Calculated properties

1. ScBiSbInO6 (R3): DFT (PBEsol) polycrystalline shear wave velocity 2.181 km/s, Θ_D (elastic) 298.8 K